PET-MAD-S 1.6 (machine-learned potential) run on Sn₃Te₄Se₂, two-dimensional (2D) nanosheet (remark: doubtful: the cell and its end members may not have kept one structure) finished: alloy formation energy referenced to the corresponding SnTe₂ and SnSe₂ sheets = 9.002 meV atom⁻¹